Q: What does r2SCAN+rVV10 give for Ru(EtCp)2 adsorbed on Ru(0001), with a full layer of H in fcc hollows (coverage 0.99 per nm², intact)?
A: The shortest nonbonded distance from adsorbate H to surface Ru is 2.90 Å.

Q: What does transition-state theory on optB88-vdW//r2SCAN+rVV10 give for MoO2Cl2 adsorbed on a full inhibitor layer of (dimethylamino)trimethylsilane (bound by SiMe3(NMe2) → SiC3H9* + C2H6N*; 1.3 per nm²) on clean C54-TiSi2(001) surface (1.57 nm² cell) (remark: not checked against measurements; the slab has a lower form; with estimated vibrations)?
A: The Arrhenius activation energy of molecular desorption (400 °C) is 4.52 eV, the log10 of the rate constant of molecular desorption in s⁻¹ (250 °C) is -24.3, the log10 of the rate constant of molecular desorption in s⁻¹ (400 °C) is -14.6 and the log10 of the rate constant of molecular desorption in s⁻¹ (550 °C) is -8.4.

Q: What does r2SCAN molecular dynamics give for one impact of a neutral 50 eV Ar atom on p(2×2)-reconstructed clean Si(100) with buckled dimers (incident at 30° from the normal, on a line that passes 0.40 Å from Si 0.7 Å below the top and 1.33 Å from Si 1.4 Å below the top, slab at 0 K, at the moment of the greatest force on the projectile) (remark: the slab is thin for this impact; one trajectory, not a mean)?
A: The depth of the projectile (below the host's highest atom, negative above it) is -0.40 Å.

Task: estimate the a collision-limit estimate on ωB97M(2)//PBE0-D3(BJ) with Lindemann falloff result for the gas-phase reaction AlH(CH3)Cl → AlH(CH3) + Cl (remark: not checked against measurements).
Answer: log10 of an upper bound on the rate constant in s⁻¹ (300 °C, in 100 Pa of N2) -29.9

Task: estimate the r²SCAN result for an As_Al center in alpha-AlF3 in No. 167.
Answer: unpaired electrons (charge +2) 0.0, unpaired electrons (charge 0) 0.0, unpaired electrons (charge -1) 1, unpaired electrons (charge -2) 0.0, unpaired electrons (charge -3) 1 and local moment on the As atom (charge -1, in its PAW sphere) 0.48 μB

Task: estimate the transition-state theory on PBEsol result for a single Ru adatom on a coherently strained Ni bilayer on a substrate of Cu(111) (remark: not checked against measurements; the added element's arrangement is assumed; only a scale, as the barrier is under 3 kT).
Answer: rate per path of hopping in the easiest direction (250 °C) 2e+11 s⁻¹ and rate per path of hopping in the easiest direction (400 °C) 3.6e+11 s⁻¹

Task: estimate the ωB97M-V//r2SCAN+rVV10 result for the reaction MoCl5 → MoCl4* + Cl* (dissociative adsorption) on bare monoclinic HfO2(-111) (1.31 nm² cell) (remark: r2SCAN+rVV10 missed its lab check on barriers).
Answer: activation barrier (from the adsorbed state) 0.30 eV, transition-state energy (relative to the separated reactants) -3.54 eV and reverse barrier 0.57 eV

Q: What does r2SCAN+rVV10 on rescaled rev-vdW-DF2 geometries give for Cu in place of one Mo atom 1.2 Å below the Si-terminated hexagonal MoSi2(10-11) surface (remark: the same calculation in rev-vdW-DF2 missed its lab check on pure metals)?
A: The substitution energy (Cu taken from solid Cu, Mo returned to solid Mo) is 2.11 eV and the segregation energy (from the like site 4.6 Å deep, negative if this site is favored) is -0.88 eV.

Q: What does HSE06 on r2SCAN geometries give for an O atom (bonded to 1 In, 1 Ga and 2 Zn at 1.95 to 2.18 Å) in amorphous In-Ga-Zn oxide (In:Ga:Zn = 2:1:2) (defect-free, quenched sample 2) (remark: such values missed their lab check; a learned potential made the glass)?
A: The quadrupole coupling C_Q of ¹⁷O is -2.93 MHz.

Task: estimate the HSE06 result for a nearest-neighbor F_O–Si_In pair in bixbyite In2O3 (in its lowest form at each charge) (remark: not checked against measurements).
Answer: lowest principal value of the elastic dipole (positive if it expands the crystal) (charge +2, Fermi level at the valence band top) -10.2 eV, middle principal value of the elastic dipole (positive if it expands the crystal) (charge +2, Fermi level at the valence band top) -6.3 eV and highest principal value of the elastic dipole (positive if it expands the crystal) (charge +2, Fermi level at the valence band top) -3.1 eV

Task: estimate the HSE06 on r2SCAN geometries result for an O atom (bonded to 2 In, 1 Ga and 1 Zn; 3.15 Å from the defect) at an O vacancy (charge 0; the missing O was bonded to 4 In; nearest metals In at 1.5 Å, In at 2.1 Å, In at 2.2 Å, In at 2.6 Å and Zn at 3.7 Å) in In-Ga-Zn oxide (amorphous, 5:1:6 metal atomic ratio) (remark: such values missed their lab check; a learned potential made the glass; the sign means little, as η is near 1).
Answer: quadrupole coupling C_Q of ¹⁷O 2.10 MHz

Task: estimate the ωB97X-D3(BJ) result for the transition state of the gas-phase abstraction Ni(EtCp)2 + H → Ni(cyclo[C(CHCH3)CHCHCHCH])(EtCp) + H2 (doublet path).
Answer: C-H distance (breaking bond) 1.51 Å, C-H Mayer bond order (breaking bond) 0.34, H-H distance (forming bond) 1.33 Å and H-H Mayer bond order (forming bond) 0.23

Q: What does transition-state theory on optB88-vdW//r2SCAN+rVV10 give for the reaction O-H* + MoO2Cl2 → O-MoO2Cl* + HCl at a full inhibitor layer of butanethiol (bound by BuSH + OH* → C4H9S* + H2O; 3.1 per nm²), less one molecule per cell, on amorphous Ta2O5 with 4.7 OH per nm² (1.27 nm² cell, gas at 10 Pa) (remark: not checked against measurements; an unconfirmed saddle; one patch of a glass that a learned potential made; the slab has a lower form; with estimated vibrations)?
A: The Arrhenius activation energy of the reaction from the adsorbed state (400 °C) is 0.54 eV, the log10 of the rate constant of the reaction from the adsorbed state in s⁻¹ (400 °C) is 9.2, the log10 of the reverse rate constant in s⁻¹ (400 °C) is 12.3 and the log10 of the reaction probability per collision (400 °C) is -1.0.

Task: estimate the dielectric-dependent range-separated hybrid r2SCAN result for intralayer W_i in freestanding 1L-WS2 (2H, biaxial strain ε = +4%).
Answer: most stable charge with Fermi level in mid gap 0.00 e, highest stable charge 1 e and lowest stable charge 0.00 e

Task: estimate the r2SCAN with a full core hole result for an O atom (neighbours Zn at 1.91 Å (which has 4 O), In at 2.03 Å (4 O), In at 2.12 Å (5 O)) in In-Ga-Zn oxide (amorphous, 3:1:2 metal atomic ratio) (defect-free, quenched sample 3, 1 eV broadening, energy scale calibrated to ZnO's measured peak) (remark: such values missed their lab check; a learned potential made the glass).
Answer: onset of the O K-edge absorption (where the cross-section reaches 0.25 Mb) 531.51 eV, centroid of the O K-edge absorption (over 528 to 548 eV) 538.39 eV, peak energy of the O K-edge absorption (1st of 2 peaks) 533.6 eV and peak energy of the O K-edge absorption (2nd of 2 peaks) 535.8 eV

Q: What does PBEsol give for the Σ13 (320)[001] symmetric tilt grain boundary in rock-salt MgO (remark: not checked against measurements)?
A: The grain boundary energy is 1.697 J/m².